Computed values

compound	symmetry	system	method	remark	result
Ti(NH3)Cl adsorbed on N/Ti-terminated TiN(100)	-	-	rev-vdW-DF2	-	net Bader charge of the adsorbate 0.36 e; adsorption-induced work function change at a coverage of one adsorbate per 1.07 nm² -0.34 eV; harmonic ν_max of the adsorbate 3397 cm-1
bare CoSi₂(111) slab whose topmost trilayer is Si–Co–Si	-	C atom (bonded to 3 H and C; C-C 1.52 Å) of intact adsorbed acetylacetone (enol), θ = 0.91 nm⁻²	r2SCAN+rVV10	-	C-H bond length (min) 1.09 Å; C-H bond length (max) 1.10 Å; height z (z = 0 at the top heavy atom of the adsorbate-free surface) 2.5 Å
SiGe (F-43m) with Sb on 3.12% of the Si sites (7.3×10²⁰ cm⁻³)	-	ordered alloy, periodic array of neutral dopants, at the undoped r2SCAN lattice, no spin-orbit coupling	HSE06 on r2SCAN geometries	not checked against measurements	Fermi energy measured from the bottom of the conduction band 0.236 eV
Cl/Cu(111) at a coverage of 1.5 atoms/nm²	-	recoil ejection of CuCl from the surface, kick along the outward normal to the group CuCl as a whole with ligands that it shared with its neighbours, which has 9 Cu-Cu and 2 Cl-Cu bonds to the surface and whose Cu lies 1.84 Å below the highest atom, 0.66 nm² cell at 0 K, one trajectory after a recoil of 4.85 eV	r2SCAN molecular dynamics	-	maximum restoring force on CuCl 1.67 eV/Å; CuCl rise at max. force 1.01 Å; CuCl exit angle relative to the normal as it clears the surface 8 °; in-plane translational energy of CuCl on leaving the surface 0.00 eV; kinetic energy of the CuCl group about its centre of mass as it comes free 0.23 eV; slab kinetic energy at the moment of CuCl escape 0.11 eV
α-quartz SiO₂	No. 154	F-F pair (FO–FO), charge +1, spin 1/2, about C1 symmetry, nucleus: O with 2 Si at 1.59 to 1.63 Å, 1.59 Å from the atom with the most spin, the lower in isotropic coupling's size of 2 such	DD-PBE0 on HSE06 geometries	this charge is never the stable one	isotropic part of the ¹⁷O hyperfine tensor -39.7 MHz; ¹⁷O anisotropic HFCC A_aniso (A∥ = A_iso + 2A_aniso) -7.85 MHz; ¹⁷O CQ -5.73 MHz; spin-up minus spin-down electron count in the atom's Voronoi cell 0.046 electrons
gaseous AsFCl2	-	name: dichlorofluoroarsine	binary-encounter-Bethe (BEB) theory on Hartree-Fock orbitals with an ωB97M-V threshold	not checked against measurements	total electron ionization cross section at 100 eV 9.57 Å²; total electron ionization cross section at 200 eV 7.66 Å²; total electron ionization cross section at 500 eV 4.53 Å²; total electron ionization cross section at 1000 eV 2.75 Å²
β-Ga2O3 (C2/m) with W on 2.5% of the Ga sites (9.5×10²⁰ cm⁻³)	-	periodic array of neutral dopants, site beside 6 O, at the undoped r2SCAN lattice, no spin-orbit coupling	LAK on r2SCAN geometries	not checked against measurements; dopant states pin the Fermi level, so the carrier count is an estimate	εF − εc for rigid undoped-host bands at matched electron concentration 0.148 eV; rigid-band density of states at the Fermi level of the undoped host at the same electron concentration 4e+20 per eV per cm³
amorphous In-Ga-Zn oxide (In:Ga:Zn = 1:3:2)	-	Ga atom (bonded to 4 O at 1.80 to 1.86 Å), defect-free, quenched sample 2	r²SCAN	such values missed their lab check; a learned potential made the glass	⁷¹Ga quadrupole coupling constant (C_Q) -13.9 MHz; electric-field-gradient (EFG) asymmetry η 0.58
H₃O⁺-mediated hydrolytic rupture of the Ta–N bond of the oxidized tantalum nitride surface model TaO(OH)₂-NHTaO(OH)₂ in aqueous acid	-	hydrolysis in 1 M etchant with 3 extra explicit solvent waters	ωB97M-V/C-PCM//B3LYP-D4	this method missed its lab check; includes the metal's uptake of water; the metal may hold too few waters; forms with a further bridge, which can be much lower, were left out	reactant-complex free energy at 25 °C, referenced to the free reactants -125.4 kJ/mol; ΔG(separated reactants → TS) at 25 °C for Ta–N rupture -75.4 kJ/mol; relative Gibbs energy of the post-reaction complex (25 °C, separated reactants as zero) -131.8 kJ/mol
SiBr₂Cl₂/C54-TiSi₂(111) (Si-terminated)	-	-	optB88-vdW//rev-vdW-DF2	the same calculation in rev-vdW-DF2 missed its lab check	adsorption energy ΔE_ads (exothermic negative) -0.56 eV; energy of formation from HCl(g), SiH₄(g), HBr(g) and H₂(g) -3.72 eV
short-circuited TiN(111)/Hf₀.₅Zr₀.₅O₂(001)/TiN(111) capacitor with a polar Pca2_1 film and Ti-terminated electrodes	-	8 cation planes thick, ordered alloy, at +2% biaxial strain, rock-salt TiN strained to fit the film, abrupt single-domain model, polarization counted from cubic fluorite	LDA on r2SCAN+rVV10 geometries	not checked against measurements; a band edge is near the Fermi level in r2SCAN+rVV10, so carriers may spill into the film	E⊥ in the film (normal to the film plane, negative if opposing P) -2.0 MV/cm
NH₂/NH-terminated amorphous Si₃N₄ (4.3 NH₂/nm², 4.3 NH/nm²)	-	methoxo(methyl)bis(methylcyclopentadienyl)hafnium adsorbed on a full inhibitor layer of butanal (bound by butanal → C4H8O*; 0.9 per nm²), surface cell area 1.16 nm²	transition-state theory on r2SCAN+rVV10	not checked against measurements; one patch of a glass that a learned potential made; the slab has a lower form; with estimated vibrations	Arrhenius activation energy for molecular desorption (250 °C) 0.96 eV; log10 of the prefactor of molecular desorption in s⁻¹ at 250 °C 18.8; log10[k_des,mol (s⁻¹)] at 150 °C 7.3; log10[k_des,mol (s⁻¹)] at 250 °C 9.5; log10[k_des,mol (s⁻¹)] at 350 °C 11.0
B-Ta₂O₅	-	substitutional Ru on the Ta site (RuTa)	DD-RSH-CAM	less sure for a partly filled d or f shell	(2−/−) level relative to the valence band maximum 3.58 eV; (2−/−) level's depth below the conduction band minimum 2.08 eV; (3−/2−) level relative to the valence band maximum 4.54 eV; (3−/2−) level's depth below the conduction band minimum 1.11 eV
zinc-blende SiGe	F-43m	B on Ge's site next to a vacancy of Si, an ordered alloy, charge 0, spin 1/2, about Cs symmetry, nucleus: Ge with 3 Si at 2.39 to 2.40 Å, with the most spin	PBEsol on HSE06 geometries	-	spin-up minus spin-down electron count in the atom's Voronoi cell 0.297 electrons
single Nb atom on freestanding pristine monolayer MoSe₂ in the 1H phase	-	-	r2SCAN+rVV10	this method missed its lab check	penetration transition-state energy vs. free atom -1.51 eV; ΔETS for passing through the sheet (ref. bulk Nb) 5.26 eV
hydroxylated m-ZrO₂(1̄11) at a bridging OH coverage of 4.5 nm⁻²	-	N atom (in C12H33HfN4; bonded to H, 2 C and Hf; donating an H bond to O) of reacted Hf(NEtMe)4 (turned into C12H33HfN4 (with H from the slab, on O and Zr)), θ = 0.75 nm⁻²	r2SCAN ΔSCF on r2SCAN+rVV10 geometries	not checked against measurements; other products may be lower	N 1s core-electron binding energy (CEBE) relative to that of N with 2 C and one Hf as bonded neighbors in the free TEMAH molecule 1.08 eV; N 1s initial-state shift vs. N bonded to 2 C and Hf in TEMAHf vapor 1.57 eV; ΔBE_final-state(N 1s) relative to N bonded to 2 C and Hf in TEMAHf(g) -0.49 eV
a-InGaZnO (In:Ga:Zn = 5:1:3)	-	In atom (bonded to 4 O and 1 H; to 6 O without the defect; 1.74 Å from the defect) at interstitial H (charge -1; as H on metal; nearest metals Zn at 1.7 Å, In at 1.7 Å, Zn at 2.5 Å, In at 3.1 Å and In at 3.3 Å)	r²SCAN	not checked against measurements; a learned potential made the glass; usually not the lowest form at this charge; without the cell's charged background, about 0.2 eV higher per unit of positive charge; with the core hole its sign may differ	initial-state ΔBE(In 1s) vs. the In mean in the defect-free film 0.00 eV; initial-state contribution to the In 1s binding energy shift, referenced to the same atom with no defect present -0.35 eV
amorphous HfO₂ with 6.7 × 10¹⁴ F atoms/cm²	-	band of the antisymmetric Hf-O stretch of O bonded to three Hf (mixed with the Hf-F stretch of F bonded to Hf; skeletal bend at Hf bonded to F and five O; one mode per cell), 1.2 nm² surface cell	GGA-PBEsol	not checked against measurements; one small patch, and a learned potential made the glass; rough, from few k-points	IR band intensity per simulation cell (sum over both field directions parallel to the surface) 220 km/mol
reduced-density amorphous InGaZnO₄ (ρ = 5.53 g cm⁻³)	-	In atom (bonded to 5 O at 2.08 to 2.14 Å), sample 2, generated by quenching, no defect introduced	HSE06 on r2SCAN geometries	such values missed their lab check, which had only other elements; a learned potential made the glass	QCC C_Q for In-115 -220 MHz
the reaction CH2CO* → CH2* + CO* on Mo(111)	-	-	rev-vdW-DF2	-	length of the breaking C-C bond at the TS 1.93 Å; magnitude of the imaginary frequency at the transition state in the rigid-slab approximation 289 cm-1; total net Bader charge of the adsorbed species in the TS geometry -1.49 e; ΔE_ZPE‡ for the forward reaction -0.10 eV
Pd2Si	P-62m	Si on Pd's site paired with one Pd vacancy	PBEsol + transition-state theory with r2SCAN vibrations	the same calculation in r2SCAN missed its lab check on diffusion in compounds; its lowest form is 2 × Pd vacancy plus Si interstitial; the vibrations may not be converged with the k-points; a lower path may exist; may depend on the cell's size; the crystal distorts easily, so it may depend on the cell; may be far off, as the crystal is nearly unstable	log10(D_defect,c / cm² s⁻¹) at 300 °C -12.6
ordered Hf₀.₅Zr₀.₅O₂	No. 7	Co interstitial (Coᵢ), ordered alloy, lowest-energy configuration along the migration path	HSE	a rival form or path lies close; the supercell may bias an open shell's anisotropy; not checked against measurements	minimum principal component of the elastic dipole tensor for q = 0 (positive = expansive) 9.8 eV; P2 (q = 0), elastic dipole tensor eigenvalue with P1 ≤ P2 ≤ P3 (positive for expansion) 11.4 eV; elastic dipole tensor, max. principal value (q = 0, > 0 for expansion) 14.3 eV
a-InGaZnO (In:Ga:Zn = 1:3:6)	-	Zn atom (neighbours O at 1.97, 2.08 and 2.09 Å; H at 1.56 Å; nearest metal Ga at 2.97 Å; 1.56 Å from the defect) at interstitial H (charge -1; as H on metal; nearest metals Zn at 1.6 Å, Ga at 2.4 Å, Zn at 2.8 Å, Zn at 2.9 Å and Zn at 3.0 Å)	LAK on r2SCAN geometries	such values missed their lab check; a learned potential made the glass; usually not the lowest form at this charge	⁶⁷Zn NQCC (C_Q) 28.4 MHz; electric-field-gradient (EFG) asymmetry η 0.79
a 3-layer stack of H-MoTe2 in AbA BcB AbA stacking	-	sites lettered from the bottom, anions in capitals, doped by two symmetric gates, carriers at 300 K, atoms held fixed	r2SCAN+rVV10	not checked against measurements	fraction of the added charge held by layer 1 from the bottom with the stack doped to 3×10¹³ holes per cm² 0.30; fraction of the added charge held by layer 2 from the bottom with the stack doped to 3×10¹³ holes per cm² 0.40; fraction of the added charge held by layer 3 from the bottom with the stack doped to 3×10¹³ holes per cm² 0.30; fraction of the added charge held by layer 1 from the bottom with the stack doped to 1×10¹³ holes per cm² 0.22; fraction of the added charge held by layer 2 from the bottom with the stack doped to 1×10¹³ holes per cm² 0.56; fraction of the added charge held by layer 3 from the bottom with the stack doped to 1×10¹³ holes per cm² 0.22
alpha-Ga2O3	R-3c	Fe on Ga's site	HSE	a charge may not be stable; this method missed its lab check on levels	emission linewidth at 300 K for electron capture by the +1 charge state 0.75 eV
one Au atom on free-standing graphene with a 21.8° tilt boundary of pentagons and heptagons	-	-	HSE06+rVV10 on r2SCAN+rVV10 geometries	not checked against measurements	out-of-plane migration barrier through the layer from the landing site 7.39 eV
(301) boundary between rutile SnO₂ grains tilted symmetrically about [010]	-	-	r²SCAN	not checked against measurements	ideal work of separation referenced to relaxed pristine surfaces 3.06 J/m2; perfect-crystal cleavage energy for the planes of the boundary 3.43 J/m2
a-InGaZnO (In:Ga:Zn = 2:1:2)	-	In atom (bonded to 5 O; 3.29 Å from the defect) at interstitial H (charge -1; as H on metal; nearest metals Ga at 1.6 Å, Ga at 2.1 Å, Zn at 2.9 Å, Ga at 3.2 Å and Ga at 3.2 Å)	r²SCAN	such values missed their lab check, which had only other elements; a learned potential made the glass; usually not the lowest form at this charge	QCC C_Q for In-115 281 MHz; electric-field-gradient (EFG) asymmetry η 0.69
gas-phase reaction MoI4 + NH3 → MoI3(NH2) + HI	-	-	ωB97M(2)//PBE0-D3(BJ)	not checked against measurements; the barrier from the reactants' complex may be much higher	one-step activation enthalpy at 298 K relative to the separated reactants 86.1 kJ/mol
gaseous InEt3	-	name: triethylindium	ωB97M-V//ωB97X-D3(BJ)	not checked against measurements	VIE 8.37 eV; adiabatic IE 7.43 eV; adiabatic electron affinity Eea 0.32 eV; vertical detachment energy of the anion 1.05 eV
a-InGaZnO (In:Ga:Zn = 3:1:1)	-	O atom (bonded to 4 In; 3.23 Å from the defect) at an O vacancy holding one H (charge -1; as H on metal; the missing O was bonded to 3 In and 1 Ga; nearest metals Ga at 1.7 Å, In at 2.4 Å, In at 2.6 Å, In at 2.9 Å and In at 3.4 Å)	r²SCAN	not checked against measurements; a learned potential made the glass; it may ionize in a larger cell; metals trap two of the electrons, and in HSE06 such forms are almost never as stable as charge +1; includes a lasting rearrangement of the glass; without the cell's charged background, about 0.2 eV higher per unit of positive charge; with the core hole its sign may differ	initial-state ΔBE(O 1s) vs. the O mean in the defect-free film -0.45 eV; initial-state contribution to the O 1s binding energy shift, referenced to the same atom with no defect present -0.43 eV
gaseous MoCl(OiPr)	-	name: chloro(isopropoxo)molybdenum	ωB97M-V//ωB97X-D3(BJ)	not checked against measurements	adiabatic electron affinity Eea 1.42 eV